Crystal & Symmetry & Case & Theory & E_f [eV] \\
\hline
cubic GdCu4In & F-43m & neutral Cu_In, 24-atom cell, from the pure elements & PBEsol & 0.9 \\
orthorhombic LaScNi10 & Pmmm & neutral B_i, 24-atom cell, from the pure elements & PBEsol & 0.2 \\